First-principles data

LDA gives a sheet of GeS (-0.8% uniaxial strain in its plane, at right angles to a shortest lattice vector) an ionization potential of 5.01 eV.